H/Si(100)-(2×1) at 1 ML coverage (one H on each dimerized Si), band of the twist of CH2 bonded to C and N (one mode per cell) at the reacting site after the step Si-H* + Hf(NEtMe)4 → Si-NEtMe* + HfH(NEtMe)3, simulation cell of 1.2 nm² by r²SCAN+rVV10 (remark: the product may have lower forms) => share of the assigned vibration in the band 61 %
gaseous AlMe(OCH2CF3), name: methyl(2,2,2-trifluoroethoxo)aluminium by ωB97M-V//ωB97X-D3(BJ) (remark: not checked against measurements) => EA_ad 1.53 eV